Simulation summary

formula & case & method & remark & result \\
\hline
aqueous equilibrium [MoOF2(OH)2]⁻ + HF ⇌ [MoOF3(OH)(H2O)]⁻ & - & ωB97M-V/SMD//B3LYP-D4 with no outer waters & not checked against measurements, and ωB97M-V/SMD's mean absolute error on binding constants is 8.1 log units & log_10 K (25 °C) 6.2; standard Gibbs free energy change for the reaction at 25 °C -35.2 kJ/mol \\
reaction [BF(OH)$_3$]⁻ + HF ⇌ [BF$_2$(OH)$_2$]⁻ + H$_2$O in aqueous solution & - & ωB97M-V/SMD//B3LYP-D4 with no outer waters & not checked against measurements, and ωB97M-V/SMD's mean absolute error on binding constants is 8.1 log units & log_10 K (25 °C) 9.1; standard Gibbs free energy change for the reaction at 25 °C -51.9 kJ/mol \\
Hf(OH)$_4$(H$_2$O)$_2$(aq) + H⁺ + NCS⁻ = Hf(NCS)(OH)$_3$(H$_2$O)$_2$(aq) + H$_2$O & ligand, in any protonation state: thiocyanate & ωB97M-V/C-PCM//B3LYP-D4 with no outer waters and a literature proton hydration energy & not checked against measurements, and ωB97M-V/SMD's mean absolute error on binding constants is 8.1 log units & log_10 K (25 °C) 6.8 \\
aqueous speciation reaction [Ti(OH)$_4$(H$_2$O)$_2$] + C$_7$H$_6$O$_2$ = [Ti(C$_7$H$_5$O$_2$)(OH)$_3$(H$_2$O)$_2$] + H$_2$O & ligand, in any protonation state: benzoate & ωB97M-V/C-PCM//B3LYP-D4 with no outer waters & not checked against measurements, and ωB97M-V/SMD's mean absolute error on binding constants is 8.1 log units & log_10 K (25 °C) 5.0 \\
aqueous speciation reaction [WOF$_3$(OH)(H$_2$O)] + HF = [WOF$_4$(H$_2$O)] + H$_2$O & - & ωB97M-V/SMD//B3LYP-D4 with 12 explicit outer waters & not checked against measurements, and ωB97M-V/SMD's mean absolute error on binding constants is 1.8 log units & log_10 K (25 °C) -4.8; standard Gibbs free energy change for the reaction at 25 °C 27.1 kJ/mol \\
reaction [SiO(OH)$_3$]⁻ + C$_7$H$_6$O$_3$ ⇌ [Si(C$_7$H$_4$O$_3$)(OH)$_3$]⁻ + H$_2$O in aqueous solution & ligand, in any protonation state: salicylate & ωB97M-V/SMD//B3LYP-D4 with 12 explicit outer waters plus a DLPNO-CCSD(T) correction found without them & not checked against measurements, and ωB97M-V/SMD's mean absolute error on binding constants is 1.8 log units & log_10 K (25 °C) 2.4 \\
the aqueous equilibrium [MoO2(C6H5O2)(OH)(H2O)] + C6H6O2 ⇌ [MoO2(C6H5O2)2] + 2 H2O & ligand, in any protonation state: catecholate & ωB97M-V/SMD//B3LYP-D4 with no outer waters & not checked against measurements, and ωB97M-V/SMD's mean absolute error on binding constants is 8.1 log units & log_10 K (25 °C) 0.4; standard Gibbs free energy change for the reaction at 25 °C -2.1 kJ/mol \\
[PtCl(OH)5]²⁻ + H⁺ + Cl⁻ ⇌ [PtCl2(OH)4]²⁻ + H2O in water & - & LC-ωPBE-D3(BJ)/SMD//B3LYP-D4 with no outer waters and a literature proton hydration energy & not checked against measurements, and ωB97M-V/SMD's mean absolute error on binding constants is 8.1 log units & log_10 K (25 °C) 16.4 \\
Hf(OH)$_4$(H$_2$O)$_2$(aq) + H⁺ + H$_2$PO$_2$⁻ = Hf(H$_2$PO$_2$)(OH)$_3$(H$_2$O)$_2$(aq) + H$_2$O & ligand, in any protonation state: hypophosphite & DLPNO-CCSD(T)/CBS//B3LYP-D4 plus ωB97M-V/SMD solvation with no outer waters and a literature proton hydration energy & not checked against measurements, and ωB97M-V/SMD's mean absolute error on binding constants is 8.1 log units & log_10 K (25 °C) 13.7 \\
aqueous conversion of [TaO(OH)$_3$(H$_2$O)$_2$] and C$_2$H$_5$NO$_2$ into [TaO(C$_2$H$_4$NO$_2$)(OH)$_2$(H$_2$O)] with elimination of 2 H$_2$O & ligand, in any protonation state: glycinate & PBE0-D3(BJ)/SMD//B3LYP-D4 with 12 explicit outer waters & not checked against measurements, and ωB97M-V/SMD's mean absolute error on binding constants is 1.8 log units & log_10 K (25 °C) 3.5 \\
reaction [SiO(OH)$_3$]⁻ + C$_4$H$_6$O$_5$ ⇌ [Si(C$_4$H$_4$O$_5$)(OH)$_3$]⁻ + H$_2$O in aqueous solution & ligand, in any protonation state: L-malate & ωB97M-V/SMD//B3LYP-D4 with no outer waters & not checked against measurements, and ωB97M-V/SMD's mean absolute error on binding constants is 8.1 log units & log_10 K (25 °C) 9.8; standard Gibbs free energy change for the reaction at 25 °C -55.8 kJ/mol \\
Zr(OH)$_4$(H$_2$O)$_2$(aq) + H⁺ + H$_2$PO$_2$⁻ = Zr(H$_2$PO$_2$)(OH)$_3$(H$_2$O)$_2$(aq) + H$_2$O & ligand, in any protonation state: hypophosphite & r²SCAN-D4/SMD//B3LYP-D4 with no outer waters and a literature proton hydration energy & not checked against measurements, and ωB97M-V/SMD's mean absolute error on binding constants is 8.1 log units & log_10 K (25 °C) 13.3 \\
aqueous conversion of [Hf(OH)$_4$(H$_2$O)$_2$] and C$_3$H$_7$NO$_2$ into [Hf(C$_3$H$_6$NO$_2$)(OH)$_3$(H$_2$O)] with elimination of 2 H$_2$O & ligand, in any protonation state: β-alaninate & ωB97M-V/SMD//B3LYP-D4 with 12 explicit outer waters & not checked against measurements, and ωB97M-V/SMD's mean absolute error on binding constants is 1.8 log units & log_10 K (25 °C) 1.8; standard Gibbs free energy change for the reaction at 25 °C -10.3 kJ/mol \\
reaction [TeO(OH)$_5$]⁻ + H$_3$PO$_4$ ⇌ [Te(HPO$_4$)(OH)$_5$]⁻ + H$_2$O in aqueous solution & ligand, in any protonation state: phosphate & DLPNO-CCSD(T)/CBS//B3LYP-D4 plus ωB97M-V/SMD solvation with no outer waters & not checked against measurements, and ωB97M-V/SMD's mean absolute error on binding constants is 8.1 log units & log_10 K (25 °C) 8.3 \\
aqueous speciation reaction [Hf(C$_2$H$_3$O$_2$)(OH)$_3$(H$_2$O)$_2$] + C$_2$H$_4$O$_2$ = [Hf(C$_2$H$_3$O$_2$)$_2$(OH)$_2$(H$_2$O)$_2$] + H$_2$O & ligand, in any protonation state: acetate & ωB97M-V/C-PCM//B3LYP-D4 with no outer waters & not checked against measurements, and ωB97M-V/SMD's mean absolute error on binding constants is 8.1 log units & log_10 K (25 °C) 3.1 \\
formation of [B(H$_2$PO$_4$)(OH)$_2$(H$_2$O)] from [B(OH)$_3$] and H$_3$PO$_4$ in aqueous solution & ligand, in any protonation state: phosphate & PBE0-D3(BJ)/SMD//B3LYP-D4 with 12 explicit outer waters & not checked against measurements, and ωB97M-V/SMD's mean absolute error on binding constants is 1.8 log units & log_10 K (25 °C) -3.3 \\
aqueous equilibrium [SbCl3(OH)]⁻ + Cl⁻ + H⁺ ⇌ [SbCl4(H2O)]⁻ & - & ωB97M-V/SMD//B3LYP-D4 with 12 explicit outer waters plus a DLPNO-CCSD(T) correction found without them & not checked against measurements, and ωB97M-V/SMD's mean absolute error on binding constants is 1.8 log units & log_10 K (25 °C) -1.1 \\
reaction [Ge(OH)$_5$]⁻ + C$_4$H$_6$O$_6$ ⇌ [Ge(C$_4$H$_4$O$_6$)(OH)$_3$(H$_2$O)]⁻ + H$_2$O in aqueous solution & ligand, in any protonation state: L-tartrate & ωB97M-V/SMD//B3LYP-D4 with 12 explicit outer waters plus a DLPNO-CCSD(T) correction found without them & not checked against measurements, and ωB97M-V/SMD's mean absolute error on binding constants is 1.8 log units & log_10 K (25 °C) 10.7 \\
aqueous speciation reaction [TaO(OH)$_3$(H$_2$O)$_2$] + NH$_3$ = [TaO(NH$_3$)(OH)$_3$(H$_2$O)] + H$_2$O & - & ωB97M-V/C-PCM//B3LYP-D4 with no outer waters & not checked against measurements, and ωB97M-V/SMD's mean absolute error on binding constants is 8.1 log units & log_10 K (25 °C) 4.3 \\
aqueous speciation reaction [Sn(OH)$_4$(H$_2$O)$_2$] + H$_2$O$_2$ = [Sn(HO$_2$)(OH)$_3$(H$_2$O)$_2$] + H$_2$O & ligand, in any protonation state: peroxide & ωB97M-V/C-PCM//B3LYP-D4 with no outer waters & not checked against measurements, and ωB97M-V/SMD's mean absolute error on binding constants is 8.1 log units & log_10 K (25 °C) -1.1 \\
reaction [RuO(H$_2$O)$_5$]²⁺ + H$_2$O$_2$ ⇌ [Ru(HO$_2$)(OH)(H$_2$O)$_4$]²⁺ + H$_2$O in aqueous solution & ligand, in any protonation state: peroxide & PBE0-D3(BJ)/SMD//B3LYP-D4 with 12 explicit outer waters & not checked against measurements, and ωB97M-V/SMD's mean absolute error on binding constants is 1.8 log units & log_10 K (25 °C) 6.4 \\
aqueous speciation reaction [Sn(OH)$_4$(H$_2$O)$_2$] + H$_3$PO$_4$ = [Sn(H$_2$PO$_4$)(OH)$_3$(H$_2$O)$_2$] + H$_2$O & ligand, in any protonation state: phosphate & ωB97M-V/C-PCM//B3LYP-D4 with no outer waters & not checked against measurements, and ωB97M-V/SMD's mean absolute error on binding constants is 8.1 log units & log_10 K (25 °C) 6.9 \\
the aqueous equilibrium [TiO(H2O)5]²⁺ + NH2OH ⇌ [Ti(NH2O)(OH)(H2O)4]²⁺ + H2O & ligand, in any protonation state: hydroxylamine & PBE0-D3(BJ)/SMD//B3LYP-D4 with 12 explicit outer waters & not checked against measurements, and ωB97M-V/SMD's mean absolute error on binding constants is 1.8 log units & log_10 K (25 °C) 6.7 \\
reaction [TeO(OH)$_5$]⁻ + C$_2$H$_5$NO$_2$ ⇌ [TeO(C$_2$H$_4$NO$_2$)(OH)$_4$]⁻ + H$_2$O in aqueous solution & ligand, in any protonation state: glycinate & PBE0-D3(BJ)/SMD//B3LYP-D4 with 12 explicit outer waters & not checked against measurements, and ωB97M-V/SMD's mean absolute error on binding constants is 1.8 log units & log_10 K (25 °C) -4.8 \\
aqueous conversion of [WO$_2$(OH)$_2$(H$_2$O)$_2$] and C$_6$H$_8$O$_7$ into [WO(C$_6$H$_6$O$_7$)(OH)$_2$] with elimination of 3 H$_2$O & ligand, in any protonation state: citrate & ωB97M-V/C-PCM//B3LYP-D4 with no outer waters & not checked against measurements, and ωB97M-V/SMD's mean absolute error on binding constants is 8.1 log units & log_10 K (25 °C) 8.8 \\
reaction [AsO$_2$(OH)$_2$]⁻ + C$_2$H$_4$O$_2$ ⇌ [AsO$_2$(C$_2$H$_3$O$_2$)(OH)]⁻ + H$_2$O in aqueous solution & ligand, in any protonation state: acetate & ωB97M-V/SMD//B3LYP-D4 with 12 explicit outer waters & not checked against measurements, and ωB97M-V/SMD's mean absolute error on binding constants is 1.8 log units; a species may have a lower form & log_10 K (25 °C) -4.3; standard Gibbs free energy change for the reaction at 25 °C 24.3 kJ/mol \\
reaction [TeOF$_2$(OH)$_3$]⁻ + HF ⇌ [TeOF$_3$(OH)$_2$]⁻ + H$_2$O in aqueous solution & - & PBE0-D3(BJ)/SMD//B3LYP-D4 with no outer waters & not checked against measurements, and ωB97M-V/SMD's mean absolute error on binding constants is 8.1 log units & log_10 K (25 °C) 3.9 \\
the aqueous equilibrium [VO2(OH)2]⁻ + Cl⁻ + H⁺ ⇌ [VO2Cl(OH)]⁻ + H2O & - & ωB97M-V/SMD//B3LYP-D4 with no outer waters and a literature proton hydration energy & not checked against measurements, and ωB97M-V/SMD's mean absolute error on binding constants is 8.1 log units & log_10 K (25 °C) 6.9; standard Gibbs free energy change for the reaction at 25 °C -39.5 kJ/mol \\
the aqueous equilibrium [TiO(OH)4]²⁻ + C2H4O3 ⇌ [TiO(C2H2O3)(OH)2]²⁻ + 2 H2O & ligand, in any protonation state: glycolate & DLPNO-CCSD(T)/CBS//B3LYP-D4 plus ωB97M-V/SMD solvation with no outer waters & not checked against measurements, and ωB97M-V/SMD's mean absolute error on binding constants is 8.1 log units & log_10 K (25 °C) 16.3 \\
displacement of 2 H$_2$O from [Zr(OH)$_2$(H$_2$O)$_6$]²⁺(aq) by C$_3$H$_4$O$_4$(aq) to form [Zr(C$_3$H$_3$O$_4$)(OH)(H$_2$O)$_5$]²⁺(aq) & ligand, in any protonation state: malonate & ωB97M-V/SMD//B3LYP-D4 with 12 explicit outer waters & not checked against measurements, and ωB97M-V/SMD's mean absolute error on binding constants is 1.8 log units & log_10 K (25 °C) 1.0; standard Gibbs free energy change for the reaction at 25 °C -5.5 kJ/mol \\
ligand exchange between [MoO$_3$F$_2$(H$_2$O)]²⁻ and HF in water (yielding [MoO$_2$F$_3$(OH)]²⁻ + H$_2$O) & - & PBE0-D3(BJ)/SMD//B3LYP-D4 with 12 explicit outer waters & not checked against measurements, and ωB97M-V/SMD's mean absolute error on binding constants is 1.8 log units & log_10 K (25 °C) -0.1 \\
the aqueous equilibrium [VO2(OH)2]⁻ + C4H6O6 ⇌ [VO2(C4H4O6)(H2O)]⁻ + H2O & ligand, in any protonation state: L-tartrate & ωB97M-V/SMD//B3LYP-D4 with no outer waters & not checked against measurements, and ωB97M-V/SMD's mean absolute error on binding constants is 8.1 log units & log_10 K (25 °C) 2.2; standard Gibbs free energy change for the reaction at 25 °C -12.7 kJ/mol \\